formula	space group	system	method	remark	defect formation energy [eV]
Nb2WMo	P4/mmm	neutral C interstitial, 32-atom cell, from the pure elements	r2SCAN+SOC	doubtful: it includes the strain energy of another functional's geometry	0.04
SrRuSi3	I4mm	neutral Si-on-Ru antisite, 25-atom cell, from the pure elements	r2SCAN+SOC	doubtful: it includes the strain energy of another functional's geometry	1.13
ordered ZnS0.5Se0.25Te0.25	P-4m2, tetragonal	neutral Se-site vacancy (V_Se), 32-atom cell, from the pure elements	r2SCAN+rVV10	-	4.00
Cr1 F5 S1 Zn1	P1, triclinic	neutral antisite Cr on the Zn sublattice (Cr_Zn) (3-fold site), 32-atom cell, from the pure elements	r2SCAN meta-GGA	-	-1.09
Ba6PdAg5	C2/m	neutral Pd interstitial, 36-atom cell, from the pure elements	WC	doubtful: it includes the strain energy of another functional's geometry	-0.76
Ni13 V2	P-1, triclinic	neutral Ni-site vacancy (v_Ni) (site 4 of 7), 30-atom cell, Ni-rich	MACE-MPA-0 (machine-learned potential)	-	1.67
Sn2S3Se	P3m1	neutral Se vacancy, 24-atom cell, from the pure elements	SevenNet-l3i5+D3(BJ) (machine-learned potential)	doubtful	1.10
NiTl2PbO6	C2	neutral O vacancy (site 2 of 3), 30-atom cell, from the pure elements	r2SCAN+rVV10	doubtful: it includes the strain energy of another functional's geometry	1.71
Co3 Fe6 Ni2 Pt1	Imm2, orthorhombic	neutral antisite Pt on the Co sublattice (Pt_Co) (site 3 of 3), 36-atom cell, from the pure elements	PET-OMat-S (machine-learned potential)	doubtful: it relaxed to a cell whose proportions differ from the given one's by over 8%	-0.34
As3 Ge1 La6 S2	P-1, triclinic	neutral S self-interstitial (S_i), 36-atom cell, from the pure elements	DFT (PBEsol)	-	-0.65
Al3 As1 Sb2	I-4m2, tetragonal	neutral Sb-site vacancy (V_Sb), 54-atom cell, from the pure elements	r2SCAN+D3(BJ)	doubtful	3.71
Ca3 Pd2	R-3, rhombohedral	neutral antisite Pd on the Ca sublattice (Pd_Ca) (14-fold site), 30-atom cell, Ca-rich	DFT (PBEsol)	-	1.95
C3 Ge1 Si1	Cm, monoclinic	neutral C-site vacancy (V_C) (site 3 of 6), 30-atom cell, from the pure elements	DFT-LDA	doubtful: it includes the strain energy of another functional's geometry	-1.51
NbIr2Rh	P4/mmm	neutral C interstitial, 32-atom cell, from the pure elements	vdW-DF-cx	doubtful: it includes the strain energy of another functional's geometry	1.29
Be3 Cd1 S7 Zn3	R3m, rhombohedral	neutral Be-site vacancy (V_Be) (site 1 of 3), 42-atom cell, from the pure elements	r2SCAN+D4	-	4.71
ordered Sr0.5Ca0.5Al2O4	Imm2, orthorhombic	neutral O-site vacancy (V_O) (site 2 of 3), 42-atom cell, from the pure elements	DFT-LDA	doubtful: it includes the strain energy of another functional's geometry	6.66
Ru6 Ta1 W1	P4/mmm, tetragonal	neutral Ta-site vacancy (V_Ta), 32-atom cell, from the pure elements	PET-OMat-S (machine-learned potential)	-	4.46
CaCuIn	P31m	neutral Cu-on-In antisite, 27-atom cell, from the pure elements	DFT (PBEsol)	-	1.07
Ir1 O6 Ru1 Sr1	P312, trigonal	neutral H interstitial defect (H_i), 27-atom cell, from the pure elements	SevenNet-l3i5 (machine-learned potential)	-	-0.83
Au2 Ca1 Si2	I4/mmm, tetragonal	neutral Ca-site vacancy (V_Ca), 25-atom cell, from the pure elements	HSE06 hybrid DFT	doubtful: it includes the strain energy of another functional's geometry	3.68
Bi2 Li1 O6 Ru1	P2_1/c, monoclinic	neutral O-site vacancy (V_O) (4-fold site), 40-atom cell, from the pure elements	vdW-DF-cx	not the ground state; doubtful: it includes the strain energy of another functional's geometry	3.27
Cl3 Sn1 Tl1	P-1, triclinic	neutral Kr interstitial defect (Kr_i), 30-atom cell, from the pure elements	rev-vdW-DF2	doubtful: it includes the strain energy of another functional's geometry	1.15
Sn2Ge2STe3	R3m	neutral Te vacancy (next to 6 Ge), 32-atom cell, from the pure elements	DFT-LDA	doubtful: it includes the strain energy of another functional's geometry	2.60
Pb3 Se4 Sn1	P-1, triclinic	neutral Sn-site vacancy (V_Sn), 32-atom cell, from the pure elements	HSE06 hybrid DFT	doubtful: it includes the strain energy of another functional's geometry	1.60